First-principles data

With r2SCAN+rVV10, we obtain for the (051) surface of InGaGe2Te [C2221] a surface energy of 0.7 J/m².
Calculations on the (103) surface of AgCuTh2N2Te2 [P-4m2] with DFT-r2SCAN (remark: may be polar) yield a surface energy of 0.8 J/m².